Simulation summary

compound	case	functional	remark	binding energy (positive if bound) relative to interstitial F 4.7 Å into the amorphous SiO2 (Fermi level at mid-gap of amorphous Al2O3) [eV]
defect complex of an oxygen vacancy and an added fluorine atom near the a-Al$_2$O$_3$/a-SiO$_2$ heterointerface	a-Al$_2$O$_3$ side of interface 1, d = 0.6 Å	r2SCAN	one site in one model; includes a wider rearrangement of the stack; an unsure charge correction; not checked against measurements	3.56